Computed values

Crystal, Symmetry, Case, Theory, Remark, Transition level above valence band (+2/0) [eV], Transition level below conduction band (+2/0) [eV]
rhombohedral LAO, "R-3c, #167", Pt in an interstitial position (Pt(i)), DD-RSH-CAM, "a lower state may be missing; spin-orbit coupling matters here, and is left out; less sure for a partly filled d or f shell; r2SCAN misplaces the host's 4f levels; the host's gap may be too wide; this method missed its lab check", 4.27, 2.12